With r²SCAN, we obtain for migration of the Sb_Si–v_Si pair in 3C-carborundum (path: the lowest for long-range travel, charge 0) (remark: a rival form or path lies close; it may have changed its form; not checked against measurements) a minimum hopping barrier among orientations at ε_biaxial = -2% in the (001) plane of 4.724 eV. Calculations on a top Mg atom (originally bonded to 5 O) carrying 2 Cl and 1 en (the surface has 2 H on its O atoms; en = ethylenediamine) on MgO(100) at zero adsorbate coverage (1.41 nm² surface cell) with r2SCAN+rVV10 (remark: a state may be metastable) yield a Bader partial charge on the magnesium atom of 1.74 e, a Q_Bader(ligands, total) of -1.72 e, an outward displacement Δz of the magnesium atom of 1.15 Å, a d_min(Mg–surface) of 1.99 Å and a number of surface bonds retained by the Mg atom of 2.